Calculated properties

## SiCl3CH3* dissociation to SiCl2CH3* + Cl* at the (110) surface of molybdenum
optB88-vdW//rev-vdW-DF2 results
remark: not checked against measurements
ΔrE for separately adsorbed species: -2.46 eV

## surface reaction Ni(CH3N(CH3)CH2C(CH3)O)(ads) → Ni(ads) + CH3N(CH3)CH2C(CH3)O(ads) on NiAl(110), Al/Ni-terminated
optB88-vdW//rev-vdW-DF2 results
remark: this method puts whole depositions too far uphill
ΔrE for separately adsorbed species: 0.29 eV

## TiN (100), bare, reaction Ru(tmm)(CO)3 → Ru(tmm)(CO)2* + CO* (Ru(tmm)(CO)3 = tricarbonyl(trimethylenemethane)ruthenium) at a full inhibitor layer of ethanethiol (bound by EtSH → C2H5S* + ½ H2; 5.0 per nm²), less one molecule per cell,, supercell area of 1.78 nm²
optB88-vdW//r2SCAN+rVV10 results
remark: not checked against measurements
ΔE, separated reactants → adsorbed products: -0.35 eV

## Al(CH3)2Cl2* + RuCl(CO)3* → Ru(CH3)Cl(CO)3* + Al(CH3)Cl2* on RuAl(100) (Al termination)
rev-vdW-DF2 results
remark: this method puts whole depositions too far uphill
ΔrE for separately adsorbed species: 0.75 eV

## Si(111), with one Cl on each top Si atom, etch step (*Si)3SiCl + HF(g) → (*Si)2SiClF + *SiH (HF breaking the Si-Si back bond), 1.15 nm² cell
rev-vdW-DF2//r2SCAN+rVV10 results
remark: not checked against measurements; other bonds change too
ΔE from the separated reactants to the product: 0.26 eV

## bond scission of adsorbed CH2CH that gives CH2* and CH* on the Si-terminated (110) surface of Mo3Si
r2SCAN+rVV10//rev-vdW-DF2 results
remark: not checked against measurements
ΔrE for separately adsorbed species: 0.43 eV

## bare Ru(0001), reaction HfCp2Cl2 → C10H9Cl2Hf* + H* (by C-H scission; HfCp2Cl2 = dichlorobis(cyclopentadienyl)hafnium) at a full inhibitor layer of bis(dimethylamino)dimethylsilane (bound by SiMe2(NMe2)2 → SiC6H17N2* + ½ H2; 1.9 per nm²), 1.57 nm² cell
rev-vdW-DF2//r2SCAN+rVV10 results
remark: not checked against measurements; the inhibitors move aside, over an unknown barrier
ΔE, separated reactants → adsorbed products: 0.28 eV

## amorphous Al2O3 with 7.2 OH per 100 Å² of surface, reaction O-H* + MoOCl4 → O-MoOCl3* + HCl at a full inhibitor layer of ethanol (bound by EtOH + OH* → C2H5O* + H2O; 5.4 per nm²), supercell area of 1.11 nm²
r2SCAN+rVV10 results
remark: not checked against measurements; one patch of a glass that a learned potential made; the separated products may be too high; the slab has a lower form
E(separated products) − E(separated reactants): -0.42 eV

## CHCHCHCCHC* dissociation to CCHCHCCHC* + H* at the (111) surface of rhodium
r2SCAN+rVV10//rev-vdW-DF2 results
remark: not checked against measurements; the slab's lower magnetic state isn't used
ΔrE for separately adsorbed species: -0.34 eV

## the reaction SiH3Cl* → SiH2Cl* + H* on Si-terminated tetragonal MoSi2(112) precovered with 12.1 O per nm², 1.24 nm² cell
RPBE//rev-vdW-DF2 results
remark: not checked against measurements; the surface itself rearranges; the layer has a lower arrangement that the search missed; may include a further rebuilding of the surface
ΔrE for separately adsorbed species: -0.03 eV

## ring-opening step C6(ring, ad) → C6(chain, ad) at the Ir(211) surface, chain-C6: a chain of bare carbon atoms, ring-C6: a ring of bare carbon atoms
r2SCAN+rVV10//rev-vdW-DF2 results
remark: not checked against measurements
ΔrE for separately adsorbed species: -1.55 eV

## the reaction CCCCC* → CCCC* + C* on Si-terminated tetragonal WSi2(112)
r2SCAN+rVV10//rev-vdW-DF2 results
remark: not checked against measurements; the surface itself rearranges
ΔrE for separately adsorbed species: 0.92 eV

## Si22C22O33H66 supercell representing low-k OSG (SiCOH) with one terminal methyl per Si, reaction Si-O + HCl → Si-Cl + H-O of one molecule with one Si-O bond, at one 1.64 Å bond picked for a low transition state, with the attacked Si bonded to O at 1.61, O at 1.64, O at 1.64 and C at 1.84 Å, and the leaving O to 2 Si at an angle of 127° to the bond
r2SCAN on r2SCAN+rVV10 geometries results
remark: the same calculation in r2SCAN+rVV10 missed its lab check on reaction energies; the glass is a bond-switching model
net reaction energy E_rxn (reference: molecule in vacuum and empty glass matrix, negative values favorable): 0.35 eV

## amorphous Si3N4 surface with 4.3 NH2 nm⁻² and 4.3 NH nm⁻², reaction Mo(PhEt)2 → Mo(PhEt)* + PhEt (Mo(PhEt)2 = bis(ethylbenzene)molybdenum) at a full inhibitor layer of acetylacetone (enol) (bound by Hacac + NH2* → C5H7O2* + NH3; 3.4 per nm²), less one molecule per cell,, supercell area of 1.16 nm²
r2SCAN+rVV10 results
remark: not checked against measurements; its edge-sharing tetrahedra may be unusually reactive; one patch of a glass that a learned potential made; the slab has a lower form
E(separated products) − E(separated reactants): 2.32 eV

## a-SiO2 (1 OH per 6 Si, Si36O75H6 supercell), reaction Si-OH + H2 → Si-H + H2O of one molecule with one Si-OH bond, one typical bond, r(Si–O) = 1.62 Å, CN(attacked Si) = 4 O, CN(leaving O) = 1 H + 1 Si, θ at O = 116° relative to the bond
PBE0-D3(BJ) on r2SCAN+rVV10 geometries results
remark: the same calculation in r2SCAN+rVV10 missed its lab check on reaction energies; the glass is a bond-switching model
ΔE_rxn (vs. free molecule + empty glass, by-product removed to the gas phase, negative = favourable): 1.04 eV

## amorphous SiO2 with 4.1 OH per 100 Å² of surface, reaction CoCp(CO)2 → Co(C5H5)(CO)* + CO (CoCp(CO)2 = dicarbonyl(cyclopentadienyl)cobalt), supercell area of 1.45 nm²
rev-vdW-DF2//r2SCAN+rVV10 results
remark: not checked against measurements; one patch of a glass that a learned potential made; the slab has a lower form
ΔE, separated reactants → adsorbed products: 1.25 eV
E(separated products) − E(separated reactants): 1.41 eV
energy required to desorb the gaseous product: 0.16 eV

## the reaction NH3* + F* → NH2* + HF* on Si-terminated PtSi(011) (axes b < a < c)
optB88-vdW//rev-vdW-DF2 results
remark: not checked against measurements
ΔrE for separately adsorbed species: 1.57 eV

## CH2CHCHCHCHCHCC* + O* → CHCHCHCHCHCHCC* + OH* on Cu(111)
rev-vdW-DF2 results
remark: not checked against measurements
ΔrE for separately adsorbed species: 0.05 eV

## dissociation of adsorbed TaH2 into TaH* and H* on Si-terminated TaSi2(10-12)
rev-vdW-DF2 results
remark: this method puts whole depositions too far uphill; the surface itself rearranges
ΔrE for separately adsorbed species: 0.22 eV

## hydrogenated amorphous silicon carbonitride (SiCN:H) with 39% H (modelled as Si36N22C28H54), reaction Si-N + NH3 → Si-NH2 + H-N of one molecule with one Si-N bond, at one 1.72 Å bond picked as typical, with the attacked Si bonded to 2 N and 2 C, and the leaving N to 3 Si at angles of 113° and 121° to the bond
r2SCAN+rVV10 results
remark: this method missed its lab check on reaction energies; the glass is a bond-switching model; other bonds change too; the attacked bond doesn't fully break
net reaction energy E_rxn (reference: molecule in vacuum and empty glass matrix, negative values favorable): 1.42 eV

## (0001) face of 4H-SiC with a single hydrogen atom on every outermost silicon, reaction Si-H* + RuCp2 → Si-Ru(C5H5)* + CpH (RuCp2 = bis(cyclopentadienyl)ruthenium), supercell area of 0.98 nm²
ωB97M-V//r2SCAN+rVV10 results
remark: not checked against measurements; on the hexagonally stacked one of this polytype's two terraces; the gaseous product is hardly bound there
ΔE, separated reactants → adsorbed products: 2.33 eV

## reaction Rh(acac)2* + H* → Rh(acac)* + Hacac* on Si-terminated MnP-type RhSi(011) (axes b < a < c), Hacac: acetylacetone (enol), acac: acetylacetonate
r2SCAN+rVV10//rev-vdW-DF2 results
remark: this method puts whole depositions too far uphill
ΔrE for separately adsorbed species: -0.29 eV

## reaction AlH(MeCp)* → Al(MeCp)* + H* on Al/Sc-terminated Al3Sc(111)
optB88-vdW//rev-vdW-DF2 results
remark: this method puts whole depositions too far uphill
ΔrE for separately adsorbed species: -0.09 eV

## PF2* dissociation to PF* + F* at the (0001) surface of cobalt
RPBE//rev-vdW-DF2 results
remark: not checked against measurements
ΔrE for separately adsorbed species: 0.09 eV

## CHCHCHCHC* + O* → CHCCHCHC* + OH* on W(110)
r2SCAN+rVV10//rev-vdW-DF2 results
remark: not checked against measurements
ΔrE for separately adsorbed species: 0.40 eV

## reaction AlCpCl2* → AlCl2* + (Cp)* on Al-terminated γ-TiAl(110)
r2SCAN+rVV10//rev-vdW-DF2 results
remark: this method puts whole depositions too far uphill; the slab's lower magnetic state isn't used
ΔrE for separately adsorbed species: 0.21 eV

## amorphous HfO2 with 6.7 OH per nm², reaction O-H* + Hf(NMe2)4 → O-Hf(NMe2)3* + HNMe2 (Hf(NMe2)4 = tetrakis(dimethylamido)hafnium) at a full inhibitor layer of trichloro(propyl)silane (bound by Si(nPr)Cl3 + H* → SiC3H7Cl2* + HCl; 2.5 per nm²), less one molecule per cell,, 1.19 nm² cell
HSE06-D3(BJ)//r2SCAN+rVV10 results
remark: not checked against measurements; a surface atom is drawn up, over an unknown barrier; one patch of a glass that a learned potential made
ΔE, separated reactants → adsorbed products: -1.26 eV
E(separated products) − E(separated reactants): -0.55 eV

## reaction between adsorbed Al(N(CH3)2)3 and adsorbed TaF5 yielding Al(N(CH3)2)3F and TaF4 adsorbates on aluminum-terminated Al3Ta(110)
optB88-vdW//rev-vdW-DF2 results
remark: this method puts whole depositions too far uphill
ΔrE for separately adsorbed species: -0.06 eV

## dissociation of adsorbed CH2NHC into CH2NC* and H* on Si-terminated CoSi2(111)
RPBE//rev-vdW-DF2 results
remark: not checked against measurements
ΔrE for separately adsorbed species: 0.35 eV

## loss of one F atom from adsorbed SiF2N(CH3)2 to the Ni/Si-terminated NiSi(111) surface, leaving SiFN(CH3)2* and F*
rev-vdW-DF2 results
remark: not checked against measurements; the surface itself rearranges
ΔrE for separately adsorbed species: -0.20 eV

## fluorosilicate glass (SiOF) with 7% F (modelled as Si36F8O68), reaction Si-O + HCl → Si-Cl + H-O of one molecule with one Si-O bond, at one 1.59 Å bond picked as typical, with the attacked Si bonded to 1 F and 3 O, and the leaving O to 2 Si at an angle of 153° to the bond
r2SCAN on r2SCAN+rVV10 geometries results
remark: the same calculation in r2SCAN+rVV10 missed its lab check on reaction energies; the glass is a bond-switching model; the attacked bond doesn't fully break
net reaction energy E_rxn (reference: molecule in vacuum and empty glass matrix, negative values favorable): 1.37 eV

## reaction TiF4* + Si* → TiF3* + SiF* on Si-terminated C54-TiSi2(111) precovered with 8.8 Si per nm², A = 1.36 nm²
rev-vdW-DF2 results
remark: this method puts whole depositions too far uphill
ΔrE for separately adsorbed species: -0.15 eV